Task: estimate the MACE-MPA-0 (machine-learned potential) result for Cr₂Ru₄BeSn (#123).
Answer: E_mix (ref. CrRu₂Sn and CrRu₂Be, both Fm3̄m) 53.40 meV/atom